We ran PBEsol+Gutzwiller on Li2VCoAs2 in P-4m2, #115 and found that its ratio of the Gutzwiller effective mass to the band mass is 1.17, its Sommerfeld constant per mole of formula units from the Gutzwiller method is 11.1 mJ/(mol K²) and its r.m.s. on-site magnetic moment per Cartesian component at the largest-moment site (Gutzwiller method) is 1.74 μB.
We ran PBEsol+Gutzwiller on LiCo7 in Im-3m, #229 and found that its ratio of the Gutzwiller effective mass to the band mass is 1.34, its Sommerfeld constant per mole of formula units from the Gutzwiller method is 89.5 mJ/(mol K²) and its r.m.s. on-site magnetic moment per Cartesian component at the largest-moment site (Gutzwiller method) is 1.48 μB.